reduced-density amorphous InGaZnO4 (ρ = 4.75 g cm⁻³), O atom (bonded to 1 In, 1 Ga and 1 Zn; 3.51 Å from the defect) at interstitial H (charge +1; as a hydroxyl; nearest metals Zn at 2.6 Å, Zn at 2.6 Å and In at 3.1 Å) | r2SCAN (remark: such values missed their lab check; a learned potential made the glass) | ¹⁷O QCC (C_Q) 4.84 MHz | EFG asymmetry parameter η 0.55
glassy Ga2O3, O atom (bonded to 3 Ga; 3.08 Å from the defect) at interstitial H (charge -1; as a hydroxyl; nearest metals Ga at 2.4 Å, Ga at 2.4 Å, Ga at 2.5 Å, Ga at 2.8 Å and Ga at 3.2 Å) | r2SCAN (remark: such values missed their lab check; a learned potential made the glass; metals trap two of the electrons, and in HSE06 such forms are almost never as stable as charge +1; includes a lasting rearrangement of the glass) | ¹⁷O QCC (C_Q) 4.93 MHz | EFG asymmetry parameter η 0.31
amorphous In-Ga-Zn-O (In:Ga:Zn = 3:2:1), O atom (bonded to 3 In and 1 Ga; 3.94 Å from the defect) at an O vacancy holding one H (charge +1; as H on metal; the missing O was bonded to 3 In and 1 Ga; nearest metals Ga at 2.1 Å, In at 2.2 Å, In at 2.3 Å, In at 2.6 Å and Zn at 3.6 Å) | HSE06 on r2SCAN geometries (remark: such values missed their lab check; a learned potential made the glass) | ¹⁷O QCC (C_Q) 2.40 MHz
amorphous In-Ga-Zn-O (In:Ga:Zn = 4:1:1), O atom (bonded to 2 In and 1 Zn; to 3 In and 1 Zn without the defect; 3.34 Å from the defect) at an O vacancy (charge 0; the missing O was bonded to 3 In and 1 Zn; nearest metals In at 1.9 Å, In at 2.0 Å, In at 2.4 Å, Zn at 2.7 Å and Ga at 3.6 Å) | HSE06 on r2SCAN geometries (remark: such values missed their lab check; a learned potential made the glass; it may ionize in a larger cell) | ¹⁷O QCC (C_Q) 6.04 MHz
amorphous In-Ga-Zn oxide (In:Ga:Zn = 1:4:1), O atom (bonded to 3 Ga; 2.33 Å from the defect) at interstitial H (charge +1; as a hydroxyl; nearest metals Ga at 2.5 Å, In at 2.7 Å, Ga at 2.8 Å, In at 3.1 Å and Ga at 3.2 Å) | r2SCAN (remark: such values missed their lab check; a learned potential made the glass) | ¹⁷O QCC (C_Q) 4.83 MHz | EFG asymmetry parameter η 0.65
amorphous In-Ga-Zn oxide (In:Ga:Zn = 5:1:6), O atom (neighbours Zn at 1.91 Å (which has 4 O), Zn at 1.98 Å (4 O), In at 2.10 Å (4 O); 1.74 Å from the defect) at an O vacancy (charge +2; the missing O was bonded to 2 In and 2 Zn; nearest metals In at 2.2 Å, Zn at 2.2 Å, Zn at 2.2 Å, In at 2.3 Å and Zn at 3.6 Å) | r2SCAN (remark: such values missed their lab check; a learned potential made the glass; includes a lasting rearrangement of the glass) | ¹⁷O QCC (C_Q) 4.99 MHz | EFG asymmetry parameter η 0.51
amorphous In-Ga-Zn oxide (In:Ga:Zn = 2:1:2), O atom (bonded to 2 In and 2 Zn; 2.64 Å from the defect) at an O vacancy (charge +2; the missing O was bonded to 3 In; nearest metals In at 2.2 Å, In at 2.9 Å, In at 3.0 Å, Zn at 3.1 Å and Ga at 3.6 Å) | LAK on r2SCAN geometries (remark: such values missed their lab check; a learned potential made the glass) | ¹⁷O QCC (C_Q) 2.85 MHz
amorphous In-Ga-Zn-O (In:Ga:Zn = 1:3:6), O atom (bonded to 1 In, 1 Ga and 1 Zn; 2.08 Å from the defect) at an O vacancy (charge +2; the missing O was bonded to 1 In, 1 Ga and 1 Zn; nearest metals Ga at 2.3 Å, Zn at 2.4 Å, In at 2.5 Å, Ga at 2.7 Å and Zn at 3.2 Å) | LAK on r2SCAN geometries (remark: such values missed their lab check; a learned potential made the glass) | ¹⁷O QCC (C_Q) 4.86 MHz
amorphous In-Ga-Zn-O (In:Ga:Zn = 1:3:2), O atom (bonded to 2 Ga and 1 Zn at 1.83 to 1.96 Å) (the higher in coupling of 2 such), defect-free, quenched sample 7 | LAK on r2SCAN geometries (remark: such values missed their lab check; a learned potential made the glass) | ¹⁷O QCC (C_Q) 4.76 MHz
amorphous In-Ga-Zn oxide (In:Ga:Zn = 2:2:1), O atom (bonded to 3 In and 1 Zn at 1.97 to 2.30 Å), defect-free, quenched sample 7 | HSE06 on r2SCAN geometries (remark: such values missed their lab check; a learned potential made the glass) | ¹⁷O QCC (C_Q) -2.93 MHz
In-Zn-O in the amorphous phase (In:Zn at. ratio 1:3), O atom (bonded to 1 In and 3 Zn; 2.86 Å from the defect) at an O vacancy holding one H (charge +1; as H on metal; the missing O was bonded to 2 In and 1 Zn; nearest metals Zn at 1.8 Å, In at 2.1 Å, Zn at 2.7 Å, In at 2.7 Å and Zn at 2.9 Å) | r2SCAN (remark: such values missed their lab check; a learned potential made the glass; includes a lasting rearrangement of the glass) | ¹⁷O QCC (C_Q) 2.77 MHz | EFG asymmetry parameter η 0.38
amorphous In-Ga-Zn-O (In:Ga:Zn = 5:1:3), O atom (bonded to 2 In and 2 Zn; 2.70 Å from the defect) at an O vacancy (charge +2; the missing O was bonded to 4 In; nearest metals In at 2.1 Å, In at 2.4 Å, In at 2.5 Å, In at 2.6 Å and Zn at 3.7 Å) | HSE06 on r2SCAN geometries (remark: such values missed their lab check; a learned potential made the glass) | ¹⁷O QCC (C_Q) -3.40 MHz
amorphous In-Ga-Zn-O (In:Ga:Zn = 3:1:2), O atom (bonded to 2 In, 1 Ga and 1 Zn at 1.93 to 2.31 Å), defect-free, quenched sample 1 | r2SCAN (remark: such values missed their lab check; a learned potential made the glass; the sign means little, as η is near 1) | ¹⁷O QCC (C_Q) 4.47 MHz | EFG asymmetry parameter η 0.90
glassy In2O3, O atom (bonded to 4 In; 3.08 Å from the defect) at interstitial H (charge -1; as H on metal; nearest metals In at 1.8 Å, In at 2.2 Å, In at 2.8 Å, In at 3.4 Å and In at 3.5 Å) | LAK on r2SCAN geometries (remark: such values missed their lab check; a learned potential made the glass; usually not the lowest form at this charge) | ¹⁷O QCC (C_Q) 1.42 MHz
amorphous Ga-Zn oxide (Ga:Zn = 1:2), O atom (bonded to 2 Ga and 1 Zn at 1.81 to 1.99 Å) (the lower in coupling of 2 such), defect-free, quenched sample 1 | r2SCAN (remark: such values missed their lab check; a learned potential made the glass) | ¹⁷O QCC (C_Q) 4.88 MHz | EFG asymmetry parameter η 0.48
In-Ga-O in the amorphous phase (In:Ga at. ratio 2:1), O atom (bonded to 2 In and 1 Ga; 3.82 Å from the defect) at interstitial H (charge -1; as a hydroxyl; nearest metals Ga at 2.4 Å, In at 2.6 Å, In at 2.6 Å, Ga at 2.8 Å and In at 2.9 Å) | HSE06 on r2SCAN geometries (remark: such values missed their lab check; a learned potential made the glass; metals trap two of the electrons, and in HSE06 such forms are almost never as stable as charge +1) | ¹⁷O QCC (C_Q) 4.67 MHz